| Formula | Space group | System | experiment | Functional | Remark | Surface energy [J/m2] |
|---|---|---|---|---|---|---|
| BC2N | P2221 | (110) surface, 5.1 Å film | - | MACE-MPA-0 (machine-learned potential) | - | 1.41 |
| CHf4N | Cmmm | (100) face, 7.6-Å-thick slab | - | SevenNet-0 (machine-learned potential) | - | 1.89 |
| wurtzite cadmium monosulfide | - | (10-10) face, 7.3-Å-thick slab | - | PET-MAD-S 1.6 (machine-learned potential) | - | 0.40 |
| alpha-cristobalite silicon(IV) oxide | P41212 | (100) face, 5.1-Å-thick slab | SiO2 (amorphous): mean surface energy 0.259 J/m² (296 K, surface in air, HF solution calorimetry) | PBE+D3 | doubtful: it includes the strain energy of another functional's geometry | 0.74 |